Computed values

When Zr2IrZn (P2_1/m) is calculated with DFT (r2SCAN), the plasma frequency is 2.84 eV, the rms Fermi velocity is 3.66 ×10⁵ m/s, the resistivity times mean free path is 23.8 ×10⁻¹⁶ Ω m², the lowest plasma frequency is 2.33 eV, the highest plasma frequency is 3.15 eV and the resistivity times mean free path along best axis is 19.4 ×10⁻¹⁶ Ω m².